When the reaction O-GaEt2* → O-Ga(CH2CH2)* + C2H6 (hydrogen transfer between ligands; following O-H* + GaEt3 → O-GaEt2* + C2H6; the grafted Ga is bonded to one O and one OH of the surface) on α-cristobalite SiO2(101) with 4.9 single silanols per nm² (1.63 nm² cell) is calculated with r²SCAN+rVV10 (remark: not checked against measurements), the reaction energy (to the separated products) is 2.39 eV.
When tetragonal (P42/nmc) ZrO2 with Sr on 3.12% of the cation sites and Nb on 6.25% of the cation sites (stress-free, one quasi-random Zr29Nb2SrO64 cell) is calculated with r²SCAN+rVV10, the effective coordination number of Nb is 4.4, the mean bond length of Nb is 1.924 Å, the effective coordination number of Zr is 6.8, the mean bond length of Zr is 2.157 Å, the effective coordination number of Sr is 7.9 and the mean bond length of Sr is 2.421 Å.
When an iron atom occupying a gallium lattice site adjacent to a phosphorus atom occupying a nitrogen lattice site in hexagonal GaN (charge -1, spin 2, about Cs symmetry, nucleus: Fe with 3 N at 1.99 to 2.07 Å and 1 P at 2.25 Å, part of the defect and with the most spin) is calculated with HSE (remark: transition-metal guests' couplings missed their lab check; the orbital term is left out, and may be large), the isotropic ⁵⁷Fe hyperfine coupling a is -12.2 MHz and the axial ⁵⁷Fe hyperfine coupling b (A∥ = a + 2b) is 5.55 MHz.
When FE o-phase ZrO2 (Pca2_1) containing clusters of adjacent substitutional Al atoms (12.5% of cations) and compensating O vacancies (3.12% of O sites) (stress-free, Zr28Al4O62 cell, uniform polarization reversal with oxygen crossing the cation planes, through Pbcm) is calculated with HSE06 on r²SCAN+rVV10 geometries (remark: not checked against measurements), the switching barrier is 164.9 meV per formula unit.
We ran r²SCAN on a single Sb impurity atom in amorphous BN with sp² bonding (charge -1, mean over cells' lowest sites) (remark: the glass is a bond-switching model; the guest binds to a flaw of the glass in some cells; an electronic state is unsure) and found that its Bader charge of Sb is 0.32 e and its net spin moment is 0.0 μB.
When the etch step *TiF + HF(g) → *TiF-F + H (on 1 O) (HF splitting its H-F bond; once the site has reacted with 1 HF) on bare rutile TiO2(110) (1.15 nm² cell) is calculated with r²SCAN+rVV10 (remark: sensitive to the slab's thickness), the Ti-F distance at the transition state (a bond that the reaction forms) is 2.67 Å, the F-H distance at the transition state (a bond that the reaction breaks) is 0.97 Å and the lower bound on the transition state's imaginary frequency is 120 cm-1.
When Ru migration by the vacancy mechanism in NiAl in Pm-3m (starting from Ru on Al's site and a vacancy of Al, whose lowest pair has Ru moved to Ni's site) is calculated with optB86b-vdW on r²SCAN geometries (remark: the same calculation in r2SCAN missed its lab check; a lower, disordered structure isn't counted; an upper bound), the activation energy of diffusion at a fixed vacancy concentration is 1.69 eV.
We ran transition-state theory on r²SCAN+rVV10 on the reaction Ti-O + NH3 → Ti-NH2 + H-O of one molecule with one Ti-O bond in a-TiSi2O6 (at one 1.79 Å bond picked as typical, with the attacked Ti bonded to 5 O, and the leaving O to 2 Ti at an angle of 120° to the bond) (remark: not checked against measurements; a learned potential made the glass; other bonds change too; the attacked bond doesn't fully break; a higher saddle may lie on the way; no tunnelling or back reaction) and found that its log10 of the prefactor in s⁻¹ (including the zero-point term, 25 °C) is 14.8, its log10 of the prefactor in s⁻¹ (including the zero-point term, 400 °C) is 13.8 and its log10 of the prefactor in s⁻¹ (including the zero-point term, 900 °C) is 13.6.
When rhombohedral GeTe in R3m (polar rhombohedral structure, in uniaxial strain normal to (11-20), lateral lattice held) is calculated with r²SCAN (remark: past the first instability in r2SCAN; on a coarse k-mesh that may miss the band edges), the band gap (at r2SCAN's highest stress) is 0.32 eV.
When an osmium atom occupying a hafnium lattice site in baddeleyite-type HfO2 (charge +2, spin 1, about C1 symmetry, nucleus: O with 1 Os at 2.02 Å and 3 Hf at 2.23 to 2.35 Å, 2.02 Å from the atom with the most spin) is calculated with HSE, the isotropic ¹⁷O hyperfine coupling a is -4.25 MHz, the axial ¹⁷O hyperfine coupling b (A∥ = a + 2b) is -4.74 MHz, the quadrupole coupling eQVzz/h of ¹⁷O is -5.73 MHz, the field-gradient asymmetry η is 0.34, the net spin on the atom (in its Voronoi cell) is 0.086 electrons and the net s spin on the atom (in its PAW sphere) is 0.001 electrons.
We ran HSE on a platinum atom occupying an aluminum lattice site in cubic InAl3As4 in P-43m (an ordered alloy) and found that its highest stable charge is 1 e and its lowest stable charge is -2 e.
We ran HSE06-D3(BJ) on r²SCAN+rVV10 geometries on one H atom on free-standing monolayer h-BN with a six-atom hole (one ring) (where it lands) and found that its net spin moment is 1 μB and its theoretical gap between the filled and empty levels at Γ (in a periodic sheet of 66 atoms) is 1.91 eV.